triclinic In2SiS2Se [P-1], two-dimensional (2D) nanosheet, 1 layer thick / HISS / mean electron effective mass 0.64 m_e
trigonal CdNa2STe [P3m1] / MS-PBEl / mean electron effective mass 0.15 m_e
monoclinic Mo4S2Te3Se3 [Pm] / LDA / mean electron effective mass 0.62 m_e
tetragonal AgLiCs2Br4 [P4mm] / r2SCAN / mean electron effective mass 0.35 m_e